Calculated properties

At the r2SCAN level, an O atom (neighbours Ga at 1.90 Å (which has 4 O), Zn at 2.14 Å (4 O), In at 2.18 Å (4 O), Zn at 2.22 Å (4 O); 2.51 Å from the defect) at an O vacancy (charge +2; the missing O was bonded to 1 Ga and 3 Zn; nearest metals Zn at 2.1 Å, Zn at 2.1 Å, Ga at 2.1 Å, Zn at 2.3 Å and Ga at 3.1 Å) in InGaZnO₄ (amorphous) (remark: not checked against measurements; a learned potential made the glass; without the cell's charged background, about 0.2 eV higher per unit of positive charge; with the core hole its sign may differ) shows an O 1s binding energy shift in the initial-state approximation, relative to the O mean in the pristine film of 1.18 eV and an initial-state ΔBE(O 1s) vs. the same atom without the defect of 0.91 eV.
According to PBEsol, the bcc W(001)/Cl/bcc W(001) junction with 8.3 Cl atoms per nm² (listed from the bottom up, close-packed rows parallel) (remark: the same calculation in r2SCAN missed its lab check; an idealized interface; the parted faces rebuild) has a W_sep,min of 1.90 J/m^2.
According to transition-state theory on HSE06-D3(BJ)//r²SCAN+rVV10, the reaction NH2* + BuNH2 → C4H10N* + NH3 (BuNH2 = butylamine) on a-Si₃N₄ slab terminated by NH₂ (4.3 nm⁻²) and NH (4.3 nm⁻²) (1.16 nm² cell, gas at 10 Pa) (remark: r2SCAN+rVV10 missed its lab check on sticking probabilities; a higher saddle may lie on the way; its edge-sharing tetrahedra may be unusually reactive; one patch of a glass that a learned potential made; the slab has a lower form; with estimated vibrations) has a lg(k/s⁻¹) for the reaction starting from the adsorbed state, 250 °C of -3.5.
According to r²SCAN on r²SCAN+rVV10 geometries, P_N at the 180° (101̄0) domain wall in wurtzite GaN (the zigzag inversion boundary IDB*, charge 0, one defect per 99 Å² of wall, wall moving held flat) (remark: not checked against measurements) has a barrier to the wall stepping through the defect in the more favorable direction of 3.516 eV, an activation energy of the single wall step that crosses the defect, taken in the harder direction of 3.601 eV, an overall activation energy for the domain wall to cross the defect, easier direction of 3.706 eV, a ΔE_barrier for the DW to pass the defect, overall, harder direction of 3.723 eV and a barrier to domain-wall motion in the defect-free reference, same wall area of 3.418 eV.
According to PBE0-D3(BJ)//ωB97X-D3(BJ), the electron-induced loss of a singly charged hydrogen cation from gas-phase CHFBr leaving neutral CFBr and 2 free electrons (remark: not checked against measurements) has a thermodynamic threshold energy at 0 K of 17.03 eV.
According to r2SCAN, B-substituted wurtzite GaN (4.17% cation-site substitution) ((0001) film at -3% biaxial strain, one quasi-random Ga46B2N48 cell, single domain) (remark: not checked against measurements) has an elastic tensor component C11 of 426 GPa, an elastic tensor component C12 of 182 GPa, an elastic tensor component C13 of 111 GPa, an elastic tensor component C33 of 473 GPa and an elastic tensor component C44 of 95 GPa.
At the vdW-DF2 level, N,N'-dimethyl-2,4-pentanediimine (enamine) adsorbed on bare Cu(111) (coverage 1.14 per nm², intact) (remark: the same calculation in r2SCAN+rVV10 missed its lab check) shows an adsorbate binding energy Eb (more negative = stronger binding) of -0.83 eV.
According to r²SCAN+rVV10, a freestanding (111)-oriented HfO₂ thin film 5 cation layers thick, cut from the ferroelectric orthorhombic Pca2_1 phase (polar axis c, in-plane lattice relaxed, with areas as cut, with 1 × (OH⁻ added on the positive face and H⁺ added on the negative face) per 45 Å² cell) (remark: not checked against measurements) has a mean cation–O bond length for 2-coordinate O on the negatively polarized surface of 1.98 angstrom, an average Bader charge of O bonded to 2 cations at the negative polar face of -1.27 e, a mean cation–O bond length for 3-coordinate O on the negatively polarized surface of 2.13 angstrom, an average Bader charge of O bonded to 3 cations at the negative polar face of -1.33 e, a mean cation–O bond length for 4-coordinate O on the negatively polarized surface of 2.16 angstrom and an average Bader charge of O bonded to 4 cations at the negative polar face of -1.33 e.